Simulation summary

DFT-HSE06 predicts that Na6MgO4 (No. 186) has a calculated VBM–CBM gap of 3.8 eV.
DFT-HSE06 predicts that Ag2CdSiTe2Se2 (No. 1) has a calculated VBM–CBM gap of 1.5 eV.
DFT-HSE06 gives Zn2GeSe4 (No. 121) a calculated VBM–CBM gap of 2.5 eV.
DFT-r2SCAN predicts that Cu3TaTe2Se2 (Cmm2) has a calculated VBM–CBM gap of 1.4 eV.